First-principles data

* the gas-phase reaction MnCp(CO)2(CNMe) → MnCp(CO)2 + CNMe, CNMe: methyl isocyanide: a collision-limit estimate on r2SCAN-D4//PBE0-D3(BJ) (remark: not checked against measurements; a ground state's spin is unsure) log10 of the upper-bound first-order rate constant (s⁻¹) in the high-pressure limit at 200 °C -6.0, log10 of the upper-bound first-order rate constant (s⁻¹) in the high-pressure limit at 300 °C -1.6, log10 of the upper-bound first-order rate constant (s⁻¹) in the high-pressure limit at 400 °C 1.5